DFT results

[r2SCAN molecular dynamics] bare (100) face of W, one impact of a neutral 15 eV He atom, incident along the normal, on a line that passes 1.46 Å from W at the top and 1.59 Å from W at the top, slab at 0 K, depths below the host's highest atom, negative above it (remark: one trajectory, not a mean): substrate kinetic energy Ek at 0.5 fs = 0.00 eV, substrate kinetic energy Ek at 2.9 fs = 0.00 eV, substrate kinetic energy Ek at 5.4 fs = 0.00 eV, substrate kinetic energy Ek at 7.9 fs = 0.00 eV, substrate kinetic energy Ek at 10.5 fs = 0.01 eV, substrate kinetic energy Ek at 13.6 fs = 0.07 eV
[r²SCAN] YNiSn (Pnma), r2SCAN structure, axes b < a < c: vF (Fermi-surface average) = 4.48 ×10⁵ m/s
[r²SCAN] orthorhombic NiSi (Pnma, No. 62), MnP-type structure, axes b < a < c, in shear on (010) along [001], other stresses relaxed: ε⊥ (normal to the slip plane) at shear strain γ = 12.2% = 1.5 %, ε⊥ (normal to the slip plane) at shear strain γ = 14% = 1.5 %
[optB88-vdW on rev-vdW-DF2 geometries] bare anatase TiO2(101) slab, ordered monolayer of the phosphonic acid C11H25O4P (R-PO(OH)2 → RPO3H* + H*, R = 11-hydroxyundecyl, H* on a surface anion), 2.58 molecules per nm², 1 per cell (remark: this kind of calculation missed its lab check; such changes were mostly too negative): work function change upon coating (vacuum level shift, no band bending) = -0.78 eV
[LAK + Boltzmann transport] clean, flat fcc Ir(331) surface, primitive surface cell (remark: the same calculation in r2SCAN missed its lab check): complement of the specularity parameter, 1 - p (0 for specular scattering) = 0.808, ⟨Δρ·d⟩ per surface, average over current directions, thick film = 5.51 μΩ cm nm, surface-scattering contribution to the resistivity–thickness product per surface, thick-film limit, current along [1-10] = 3.29 μΩ cm nm, surface-scattering contribution to the resistivity–thickness product per surface, thick-film limit, current along [11-6] = 7.74 μΩ cm nm, degree of diffuse electron scattering 1 - p without relaxation (0 when purely specular) = 0.744, surface-scattering contribution to the resistivity–thickness product per surface, thick-film limit, for fully diffuse scattering (p = 0) = 6.82 μΩ cm nm
[optB88-vdW//rev-vdW-DF2] SiClCH3 on Si-terminated NiSi2(111) (remark: the same calculation in rev-vdW-DF2 missed its lab check): formation energy referenced to gas-phase CH4, SiH4, HCl and H2 = -0.97 eV
[rev-vdW-DF2] ScI on Al/Sc-terminated Al3Sc(111) (remark: this method missed its lab check): ΔEf (vs. Sc(s), HI(g), H2(g)) = -2.33 eV
[PBEsol ΔSCF on r2SCAN+rVV10 geometries] Cl-terminated Si(100)-(2×1) (one Cl per dimer atom), Al atom (in C4H10Al; bonded to 2 C, and to Cl of the surface) of reacted AlEt3 (split into C4H10AlCl (with Cl from the slab, with no bond to the surface) and C2H5 (on Si)), coverage 0.85 per nm² (remark: not checked against measurements; other products may be lower): Al 2p3/2 core-level shift relative to Al bonded to 3 C in gas-phase AlEt3 = -0.22 eV
[r2SCAN+rVV10//rev-vdW-DF2] C5H5 adsorbate layer on the nickel (111) surface, 1.32 nm² cell (remark: not checked against measurements; at best metastable in rev-vdW-DF2; its magnetic state may differ from rev-vdW-DF2's): ΔEf per adsorbate at 3.8 nm^-2 vs. CH4(g) and H2(g), mean = 5.58 eV
[r2SCAN+rVV10//rev-vdW-DF2] CH3C(CH2)C(CH2)(CH3)O adsorbed on Ru(10-11) (remark: the same calculation in rev-vdW-DF2 missed its lab check): formation energy w.r.t. CH4(g) + H2O(g) + H2(g) = 3.82 eV
[RPBE] Si at the Cu(111)/β-Si3N4(0001) coincidence interface, one solute atom per 0.50 nm², matched at 9:1 surface cells, rotated by 0°, Si3N4 strained by -0.3% and -0.3% (remark: the same calculation in r2SCAN missed its lab check; an idealized interface, with no sites tried inside the Si3N4; the conductor would break within itself first; the fracture surfaces are metastable): free-surface minus interface segregation energy per solute atom (Rice-Wang, negative = embrittling), with the solute on the Cu fracture surface = 0.10 eV
[GGA-PBEsol] cubic TiN (Fm-3m, No. 225), in shear on (110) along [001], other stresses relaxed (remark: past the first instability in r2SCAN): Cauchy shear stress at 31.5% shear strain = 54.1 GPa, Cauchy shear stress at 35% shear strain = 57.9 GPa, Cauchy shear stress at 38.5% shear strain = 60.3 GPa, Cauchy shear stress at 42% shear strain = 61.1 GPa, Cauchy shear stress at 45.5% shear strain = 60.3 GPa
[r²SCAN] 4H-SiC, Mo_i, net spin 2 μB at charge +2 and 1 μB at charge +1 (remark: the spin is unsure; such energies were too low in their lab check): vertical photoluminescence energy for electron capture at charge +2 = 1.81 eV, vertical photoionisation energy for electron release from charge state +1 = 2.36 eV, classical (Franck-Condon) emission energy for radiative hole capture at charge +1 = 0.25 eV, optical ionization energy (vertical) for hole detrapping from charge +2 = 0.80 eV
[GGA-PBEsol] BaPdGe3 (I4mm), r2SCAN structure: ballistic-limit conductance per cross-sectional area, current crossing the (001) plane = 0.362 ×10¹⁵ S/m², ballistic-limit conductance per cross-sectional area, current crossing the (100) plane = 0.495 ×10¹⁵ S/m², ballistic-limit conductance per cross-sectional area, current crossing the (110) plane = 0.496 ×10¹⁵ S/m², ballistic-limit conductance per cross-sectional area, current crossing the (101) plane = 0.484 ×10¹⁵ S/m², ballistic-limit conductance per cross-sectional area, current crossing the (111) plane = 0.489 ×10¹⁵ S/m²
[RPBE on rescaled rev-vdW-DF2 geometries] Ta in place of one Al atom 5.5 Å below the Al-terminated γ-TiAl(110) surface, indices of the four-atom cell (remark: the same calculation in rev-vdW-DF2 missed its lab check on pure metals): formation energy of substitutional Ta on the Al site (referenced to the elemental solids) = 1.01 eV
[RPBE//r2SCAN+rVV10] bare Mo(110), reaction Mo(C6H6)2 → C12H11Mo* + H* (by C-H scission), 1.12 nm² cell (remark: not checked against measurements; a structure isn't fully relaxed): reaction energy from the separated reactants to the adsorbed products, with the surface annealed = -1.33 eV